Within r2SCAN+rVV10, wurtzite Al0.75Sc0.25N with Zn on 12.5% of the cation sites and compensating vacancies on 4.17% of the N sites (cell and ions relaxed to zero stress, single Al30Sc12Zn6N46 SQS cell) is found to have a ρ of 3.594 g cm⁻³, an effective polar phonon frequency perpendicular to c of 584 cm-1 and a c-axis effective polar phonon wavenumber of 461 cm-1.
Within DD-RSH-CAM, B on Ge's site in rutile GeO2 [P42/mnm] (remark: this method missed its lab check on levels) is found to have a spectral width of the emission at T = 300 K (e⁻ capture, initial q = 0) of 0.79 eV.